formula  symmetry  theory  result
Sn5Sb4Te  Immm, no. 71  r²SCAN+rVV10  optical reflectivity R at 450 nm 82 %; optical reflectivity R at 550 nm 79 %; optical reflectivity R at 633 nm 77 %; optical reflectivity R at 650 nm 77 %
Sr3Se2S  P-3m1  HSE06 hybrid DFT  computed smallest direct band-gap energy E_g,dir 3.71 eV; computed band gap including spin-orbit coupling 2.98 eV; computed min. direct gap (incl. SOC) 3.61 eV
CaCuP2O7  P-1, no. 2  r²SCAN+U  copper 3d occupation number per atom 9.2; centre of gravity of the occupied Cu 3d states with respect to the top of the valence band -3.09 eV; phosphorus 3p occupation number per atom 1.1; centre of gravity of the occupied P 3p states with respect to the top of the valence band -5.31 eV; oxygen 2p occupation number per atom 5.1; centre of gravity of the occupied O 2p states with respect to the top of the valence band -2.93 eV
La2MnFeO6  C2/m, no. 12  r²SCAN+U  elastic constant C44 66.4 GPa; elastic constant C55 81.9 GPa; elastic constant C66 55.8 GPa; elastic constant C15 -36.2 GPa; elastic constant C25 -7.9 GPa; elastic constant C35 -19.5 GPa
CaCo2B2  Fddd, no. 70  r2SCAN meta-GGA  ΔH_f -0.31 eV per atom
Ba4BiPO  I4mm, no. 107  HSE06 hybrid DFT  computed smallest direct band-gap energy E_g,dir 1.11 eV; computed band gap including spin-orbit coupling 0.69 eV; computed min. direct gap (incl. SOC) 0.69 eV
Pt2CoAl  I4/mmm, no. 139  r2SCAN meta-GGA  ε_1 at 633 nm 1.7; absorptive part ε_2 of the complex permittivity for 633 nm light 24
Y5AlSn2  I4/mcm, no. 140  r2SCAN meta-GGA  Al local moment 0.05 Bohr magnetons
Ag3PO4  Pmn2_1, no. 31  HSE06 hybrid DFT  computed E_gap 1.88 eV
Rb3ZnNi2F9  P-3m1, no. 164  r²SCAN+U  computed smallest direct band-gap energy E_g,dir 5.13 eV
Y3Au2Sn4  C2/m  r2SCAN meta-GGA  elastic constant C11 93.3 GPa; elastic constant C12 75.8 GPa; elastic constant C13 36.4 GPa; elastic constant C22 136 GPa; elastic constant C23 48.2 GPa; elastic constant C33 129 GPa
MgCdTe2  Cm  r²SCAN+rVV10  compression modulus 40 GPa
CsCr2SnO8  C2/m, no. 12  HSE06 hybrid DFT  computed E_gap 0.00 eV
Na4Cu3FeO8  R-3m, no. 166  r²SCAN+U  ΔH_f -1.33 eV per atom
Y4Ni3In16  P4/mmm, no. 123  r2SCAN meta-GGA  intraband plasma frequency 3.47 eV; rms Fermi velocity ⟨v_F²⟩^(1/2) 5.23 ×10⁵ m/s; ρλ 23.1 ×10⁻¹⁶ Ω m²; minimum plasma frequency 2.42 eV; maximum Drude plasma frequency 3.89 eV; product of resistivity and electron mean free path along the most favourable axis 18.7 ×10⁻¹⁶ Ω m²
MgTi5In2  Amm2, no. 38  r2SCAN meta-GGA  atomic volume 19.0 Å³ per atom